We ran r²SCAN on tetragonal W2MoGe3Si3 [I4mm, no. 107] (biaxially strained by +2% in the (001) plane, cell otherwise fixed) and found that its mean nearest-neighbor separation is 2.613 Å, its shortest W–neighbor distance in the first coordination shell is 2.597 Å and its maximum first-shell W–neighbour separation r_max is 2.816 Å. When orthorhombic Li2ScTa [Pmm2, no. 25] (+1.5% strain along the [100] axis, no transverse cell relaxation) is calculated with LDA, the mean nearest-neighbor separation is 2.728 Å, the shortest Ta–neighbor distance in the first coordination shell is 2.758 Å and the maximum first-shell Ta–neighbour separation r_max is 3.088 Å. We ran GGA-PBE on ScFeGe [P-62m] (+1.6% uniaxial strain along [0001], other dimensions held) and found that its mean nearest-neighbor separation is 2.597 Å, its shortest Fe–neighbor distance in the first coordination shell is 2.488 Å and its maximum first-shell Fe–neighbour separation r_max is 2.583 Å. When a sheet of SbP is calculated with GGA-PBEsol, the mean nearest-neighbor separation is 2.407 Å, the z_max − z_min of the atomic positions is 2.763 Å, the cell length a is 4.412 Å, the lattice parameter b is 11.65 Å and the mean Sb-site bond distance (CN = 3) is 2.731 Å. When tetragonal KScTi2O6 [P4/mmm, no. 123] (in the KScHf2O6 lattice) is calculated with GGA-PBE, the mean nearest-neighbor separation is 2.170 Å and the mean Ti-site bond distance (CN = 6) is 2.046 Å. We ran LDA on a free-standing 2D crystal of MoReTe4 and found that its mean nearest-neighbor separation is 2.673 Å, its z_max − z_min of the atomic positions is 4.018 Å, its cell length a is 3.343 Å, its lattice parameter b is 6.140 Å and its mean Te-site bond distance (CN = 3) is 2.713 Å. We ran GGA-PBE on a sheet of CaSn3O4 (on the lattice of PbSn3O4) and found that its mean nearest-neighbor separation is 2.193 Å, its z_max − z_min of the atomic positions is 2.294 Å and its mean Ca-site bond distance (CN = 4) is 2.222 Å. We ran r²SCAN on V5B2Si [I4/mcm] (+1.6% biaxial strain in the (100) plane, other dimensions held) and found that its mean nearest-neighbor separation is 2.188 Å, its shortest Si–neighbor distance in the first coordination shell is 2.478 Å and its maximum first-shell Si–neighbour separation r_max is 2.720 Å. When cubic IrSi [P213, no. 198] (+1% strain along the [001] axis, no transverse cell relaxation) is calculated with GGA-PBEsol, the mean nearest-neighbor separation is 2.467 Å, the shortest Si–neighbor distance in the first coordination shell is 2.467 Å and the maximum first-shell Si–neighbour separation r_max is 2.958 Å. When SnSi7 [Pmm2] (on the lattice of GeSi7) is calculated with GGA-PBEsol, the mean nearest-neighbor separation is 2.333 Å and the mean Sn-site bond distance (CN = 4) is 2.506 Å. We ran PBE+D3(BJ) on tetragonal AuBiO2 [P4mm, no. 99] (in the AgBiO2 lattice) and found that its mean nearest-neighbor separation is 2.315 Å. We ran GGA-PBE on WO3 [R-3c] (remark: doubtful) and found that its mean nearest-neighbor separation is 1.917 Å, its cell length c is 13.29 Å and its mean W-site bond distance (CN = 6) is 1.917 Å. We ran GGA-PBE on rhombohedral ordered CdS0.5Se0.5 [R3m, no. 160] (biaxially strained by +1.5% in the (0001) plane, cell otherwise fixed) and found that its mean nearest-neighbor separation is 2.629 Å, its shortest Cd–neighbor distance in the first coordination shell is 2.586 Å and its maximum first-shell Cd–neighbour separation r_max is 2.703 Å. When GeO2 [P6222] (on the lattice of TiO2) is calculated with GGA-PBE, the mean nearest-neighbor separation is 1.822 Å and the mean Ge-site bond distance (CN = 4) is 1.822 Å. When hexagonal ordered Si0.5Ge0.5 [P63/mmc, no. 194] (in the SiSn lattice) is calculated with GGA-PBEsol, the mean nearest-neighbor separation is 2.808 Å and the mean Ge-site bond distance (CN = 6) is 2.808 Å. We ran GGA-PBEsol on hexagonal AgBGe [P63/mmc, no. 194] (in the AgBSi lattice) and found that its mean nearest-neighbor separation is 2.261 Å and its mean Ge-site bond distance (CN = 3) is 1.978 Å. When orthorhombic Mg3HgSTe3 [Pmm2, no. 25] (+1% strain along the [100] axis, no transverse cell relaxation) is calculated with GGA-PBEsol, the mean nearest-neighbor separation is 2.635 Å, the shortest S–neighbor distance in the first coordination shell is 2.450 Å and the maximum first-shell S–neighbour separation r_max is 2.649 Å. When In3AlP2As2 [R3m] (on the lattice of Ga3AlP2As2) is calculated with GGA-PBE, the mean nearest-neighbor separation is 2.404 Å and the mean In-site bond distance (CN = 4) is 2.458 Å. We ran GGA-PBEsol on tetragonal IrO2 [P42/mnm, no. 136] (biaxially strained by +1.5% in the (001) plane, cell otherwise fixed) and found that its mean nearest-neighbor separation is 1.983 Å, its shortest Ir–neighbor distance in the first coordination shell is 1.983 Å and its maximum first-shell Ir–neighbour separation r_max is 2.008 Å. When hexagonal CrN [P63/mmc, no. 194] (in the WN lattice) is calculated with GGA-PBEsol, the mean nearest-neighbor separation is 2.177 Å and the mean Cr-site bond distance (CN = 6) is 2.177 Å. We ran GGA-PBEsol on rhombohedral CuAlC2O6 [R-3, no. 148] (biaxially strained by +1.5% in the (0001) plane, cell otherwise fixed) and found that its mean nearest-neighbor separation is 1.455 Å, its shortest Cu–neighbor distance in the first coordination shell is 2.285 Å and its maximum first-shell Cu–neighbour separation r_max is 2.285 Å. When orthorhombic Mn5FeGe2 [Amm2, no. 38] (+3% shear, axes [100] and [010]) is calculated with GGA-PBEsol, the mean nearest-neighbor separation is 2.466 Å, the shortest Mn–neighbor distance in the first coordination shell is 2.447 Å and the maximum first-shell Mn–neighbour separation r_max is 2.648 Å. We ran GGA-PBE on monoclinic Pb2YTaS6 [C2/m, no. 12] (in the Pb2BiTaS6 lattice) and found that its mean nearest-neighbor separation is 2.585 Å and its mean Y-site bond distance (CN = 6) is 2.744 Å. We ran LDA on monoclinic NbW2MoSi8 [P2/m, no. 10] (biaxially strained by +2.25% in the (010) plane, cell otherwise fixed) and found that its mean nearest-neighbor separation is 2.636 Å, its shortest Mo–neighbor distance in the first coordination shell is 2.635 Å and its maximum first-shell Mo–neighbour separation r_max is 2.692 Å.